We ran r²SCAN0 on tetragonal CsAg7Bi8F32 in I4/mmm and found that its crystal density is 7.07 g/cm³ and its signed distance to the hull of all other phases (positive above) is 35 meV/atom.